First-principles data

rev-vdW-DF2 predicts that the reaction RhCp(CO)2* + O* → RhCp(CO)* + CO2* on Rh(111) (remark: a lower path, on which other bonds change too, may exist) has a Rh-C distance in the transition state (breaking bond) of 2.22 Å, a C-O distance in the transition state (forming bond) of 1.80 Å, a magnitude of the transition state's imaginary frequency (rigid slab) of 389 cm-1, a net Bader charge on the adsorbate in the transition state of -0.64 e and a zero-point correction to the forward barrier of -0.03 eV.
rev-vdW-DF2 predicts that the dissociation of adsorbed Rh(C₂H₅) into adsorbed Rh and adsorbed C₂H₅ on the mixed Al/Rh-terminated RhAl(110) surface has a Rh-C distance in the transition state (breaking bond) of 2.31 Å, a magnitude of the transition state's imaginary frequency (rigid slab) of 241 cm-1, a net Bader charge on the adsorbate in the transition state of -1.05 e and a zero-point correction to the forward barrier of -0.05 eV.